Calculated properties

the gas-phase oxidative addition IrCp + NH3 → IrH(NH2)Cp was studied in r2SCAN-D4//ωB97X-D3(BJ) (remark: the same calculation in ωB97M-V missed its lab check on transition metals' reaction enthalpies; strong spin-orbit coupling is left out), where its ΔH of reaction at 298 K equals -307.0 kJ/mol. Within HSE06, substitutional zinc (Zn_Al) near the interface in an amorphous Al₂O₃-on-InGaZnO₄ stack, both layers amorphous (distance to interface 2 = 0.4 Å, in a-Al₂O₃, O coordination number 4) (remark: one site in one model; a metastable level; not converged with the cell's size; this method missed its lab check; includes rebonding) is found to have a vertical CTL (0 → -1) referenced to the VBM of a-InGaZnO₄ of 3.11 eV, a structural relaxation energy after vertical charging, q = 0 to q = -1 of 1.97 eV and a configuration-coordinate difference ΔQ between the 0 and -1 charge states of 15.9 amu^½ Å. A substitutional Ge impurity at the Ti site in anatase titanium dioxide (#141) (net magnetization 1 μB (q = +1), 0 μB (q = 0)) was studied in r2SCAN (remark: one charge would lose its carrier to a band; from an extrapolated curve; such barriers missed their lab check, and real ones can be far lower), where its activation barrier for capture of an electron at charge +1, Marcus model equals 0.96 eV. Within ωB97M-V/C-PCM//B3LYP-D4, the aqueous cleavage of the Si-N bond of SiCl(OH)2-NHSiH3 (a cluster model of nitride with leftover Cl) by HF with H3PO4 (3 further explicit waters, etchant at 1 mol/L, its parts already together, associative path) (remark: this method missed its lab check; the change with temperature is unreliable; ωB97M-V's Si-N barriers are far below those from measured etch rates) is found to have a common logarithm of the transition-state theory (TST) rate per bond per second with 1 molar pre-associated etchant at 80 °C of 3.4 and a common logarithm of the transition-state theory (TST) rate per bond per second with 1 molar pre-associated etchant at 160 °C of 3.3. Within LAK with a full core hole on r2SCAN geometries, an O atom (of a hydroxyl; neighbours Ga at 1.87 Å (which has 4 O), In at 2.19 Å (6 O), In at 2.60 Å (5 O); H at 0.993 Å; 0.99 Å from the defect) at interstitial H (charge +1; as a hydroxyl; nearest metals Ga at 2.3 Å, Ga at 2.6 Å, In at 2.7 Å, Ga at 2.9 Å and Ga at 3.1 Å) in a-InGaZnO₄ at a low density of 4.75 g/cm³ (remark: such values missed their lab check; a learned potential made the glass; includes a lasting rearrangement of the glass) is found to have an oxygen K-edge absorption threshold shift ΔE relative to the same atom in the absence of the defect of 1.64 eV and a centre-of-gravity shift of the O K-edge absorption spectrum with respect to the same atom in the defect-free cell of 1.11 eV. A complex of a substitutional C impurity at the O site and an O vacancy in α-quartz silica (μ_tot(q = +3) = 1 μB, μ_tot(q = +2) = 0 μB, q = +2 in a metastable atomic configuration) was studied in r2SCAN (remark: one charge is never the lowest (negative U); a lower electronic state was found; the pair isn't bound at some charges; an unsure charge correction; one vibration describes it poorly; such barriers missed their lab check, and real ones can be far lower), where its activation barrier for capture of an electron at charge +3, Marcus model equals 1.04 eV, its E_b,p (classical, CC diagram, q = +2 before capture) equals 0.30 eV and its ΔE_b for h⁺ capture (Marcus), initial charge state +2 equals 0.06 eV. A complex of a substitutional Au impurity and an interstitial Fe atom in diamond cubic silicon (#227) (charge -1, spin 2, about Cs symmetry, nucleus: Si with 4 Si at 2.33 to 2.36 Å, 4.74 Å from the atom with the most spin, mean of 2 alike) was studied in DD-PBE0 on HSE06 geometries (remark: the ground state is unsure), where its integrated spin magnetization in the atom's Voronoi volume equals 0.047 electrons. Within HSE06 band edges on the r2SCAN+rVV10 line-up, a wurtzite-phase Zn₀.₆₇Mg₀.₃₃O (0001) layer between two grounded Ir-terminated IrAl (001) contacts (IrAl of CsCl structure type constrained to the film's in-plane cell, ordered alloy 8 cationic layers thick with minority cations along zigzag chains, one domain, sharp interfaces) (remark: this method missed its lab check; the electrode is strained by up to 6.2%; a band edge is near the Fermi level in r2SCAN+rVV10, so carriers may spill into the film) is found to have an electron barrier Φ_e at the interface with negative bound polarization charge of 0.39 eV, an electron injection barrier at the electrode to which the polarization points of 1.15 eV, a hole barrier height for polarization directed away from the interface of 3.05 eV and a hole Schottky barrier height with polarization pointing toward the interface of 2.29 eV.